DFT results

CaGe (space group Cmcm, #63), neutral Ge vacancy, Ge-rich regime | r2SCAN | defect formation energy 1.87 eV
SnV3 (space group Pm-3n, #223), neutral vanadium vacancy, V-rich regime | r2SCAN | defect formation energy 1.87 eV
Sr2GeO4 (space group P21/c), neutral Ge vacancy, Ge-rich | r2SCAN | defect formation energy 8.60 eV
perovskite HfSrS3, neutral Hf vacancy, Hf-rich regime | r2SCAN | defect formation energy 7.75 eV
Ru2LaGe2 (space group I4/mmm, #139), neutral Ru vacancy, Ru-rich regime | r2SCAN | defect formation energy 1.54 eV
Al4CuIr2 (space group R-3m, #166), neutral Cu vacancy, Cu-rich regime | r2SCAN | defect formation energy 0.65 eV
Ba2Zn4GaSi3 (space group P-4m2), neutral Ga vacancy, Ga-rich | r2SCAN | defect formation energy 0.60 eV
Ir3Si5 (space group P2_1/c, #14), neutral Ir vacancy, Wyckoff position 4e at (0.05, 0.25, 0.26), Ir-rich limit | r2SCAN | defect formation energy 4.16 eV
Ag2Y (space group I4/mmm, #139), neutral Ag vacancy, Ag-rich regime | r2SCAN | defect formation energy 1.18 eV
CdGeO3 ilmenite (space group R-3), neutral O vacancy, O-rich | r2SCAN | defect formation energy 4.18 eV
NiLaC2 (space group Amm2, #38), neutral La vacancy, La-rich regime | r2SCAN | defect formation energy 3.33 eV
sillenite-type Bi12SiO20, neutral Si vacancy, Si-rich regime | r2SCAN | defect formation energy 11.26 eV